Calculated properties

Task: estimate the r²SCAN+rVV10 result for the orthorhombic Al2 Ni3 Th1(010) surface (Cmmm) (no spin).
Answer: γ_surf 1.92 J m-2

Task: estimate the r2SCAN meta-GGA result for the orthorhombic N3 Th2 V1(001) surface (Immm).
Answer: γ_surf 1.51 J m-2

Q: What does DFT (PBE) give for the cubic Ac1 O1(100) surface (Fm3̄m)?
A: The γ_surf is 0.59 J m-2.

Q: What does r²SCAN+rVV10 give for the monoclinic Ba1 Be1 S2(110) surface (P2₁/c)?
A: The γ_surf is 0.57 J m-2.

Task: estimate the r2SCAN meta-GGA result for the CsCl-type OsSi(110) surface.
Answer: γ_surf 1.89 J m-2

Q: What does r2SCAN meta-GGA give for the rhombohedral F1 Hf1 N1(0001) surface (R3̄m)?
A: The γ_surf is 0.47 J m-2.

Task: estimate the r2SCAN meta-GGA result for the monoclinic Hf1 Zr2(101̄) surface (C2/m).
Answer: γ_surf 2.04 J m-2

Q: What does r2SCAN meta-GGA give for the hexagonal Cs1 Nb2 S4(0001) surface (P6̄m2)?
A: The γ_surf is 0.26 J m-2.

Task: estimate the DFT (PBE) result for the (0001) surface of BaCu2 (P6/mmm).
Answer: γ_surf 0.70 J m-2

Q: What does r2SCAN meta-GGA give for the hexagonal C1 Hf4 S1(101̄1) surface (P6₃/mmc)?
A: The γ_surf is 2.17 J m-2.

Q: What does DFT (PBE) give for the tetragonal As4 Ba1 Ni4 Rb1(001) surface (P4/mmm) (no spin)?
A: The γ_surf is 0.30 J m-2.

Q: What does r2SCAN meta-GGA give for the monoclinic Mg1 O4 Pt2 Ti1(111) surface (C2/m)?
A: The γ_surf is 0.95 J m-2.

Task: estimate the r²SCAN+rVV10 result for the (111) surface of NaZnAs (F-43m) (remark: may be polar).
Answer: γ_surf 0.49 J m-2

Task: estimate the DFT (PBE) result for the NiAs-type PtBi(101̄0) surface (P6₃/mmc).
Answer: γ_surf 0.57 J m-2

Task: estimate the r²SCAN+rVV10 result for the monoclinic Cl4 Li1 Tl1(011) surface (P2₁/c).
Answer: γ_surf 0.22 J m-2

Task: estimate the r²SCAN+D4 result for the (11-23) surface of Mo3S6I2 (P-62m) (remark: may be polar).
Answer: γ_surf 0.72 J m-2

Q: What does r²SCAN+rVV10 give for the trigonal Hf1 S4 Zn2(0001) surface (P3̄m1)?
A: The γ_surf is 0.14 J m-2.

Task: estimate the r²SCAN+rVV10 result for the rhombohedral Ca2 Ge1 Pd3(0001) surface (R3̄m) (another cut).
Answer: γ_surf 1.24 J m-2

Task: estimate the DFT (PBE) result for the (101) surface of NiPt2Zn (P4/mmm).
Answer: γ_surf 1.71 J m-2

Q: What does DFT (PBE) give for the (101) surface of Ce2Os (I4/mmm) (remark: perhaps lowered by a distortion)?
A: The γ_surf is 1.04 J m-2.

Task: estimate the r²SCAN+rVV10 result for the hexagonal Cl3 Cs1 Mg1(213̄0) surface (P6₃/mmc).
Answer: γ_surf 0.27 J m-2

Task: estimate the r²SCAN+rVV10 result for the cubic Au3 Ga4 Zn3(110) surface (Im3̄m).
Answer: γ_surf 1.15 J m-2

Task: estimate the r²SCAN+rVV10 result for the (110) surface of LiPd2CuH2 (Cmmm).
Answer: γ_surf 1.15 J m-2

Q: What does r²SCAN+rVV10 give for the (10-1) surface of LaBSe3 (P21/c)?
A: The γ_surf is 0.44 J m-2.